Calculated properties

Cu2O(111) (clean surface), C atom (in C4H10AlO; bonded to 3 H and C, and to Cu of the surface) of reacted AlMe2(OiPr) (split into C4H10AlO (on Cu and O) and CH3 (on O)), surface coverage 0.81 nm⁻²
functional: r2SCAN on r2SCAN+rVV10 geometries
remark: another termination may be more stable; the surface is metastable, as it has a lower form; includes a rearrangement of the slab; other products may be lower
Bader charge of C (ground state): -0.11 e
Bader charge of C (with the core hole, counting its charge): -1.14 e
adsorbate's gain of Bader electrons with the core hole (which overstates the charge transfer): 0.24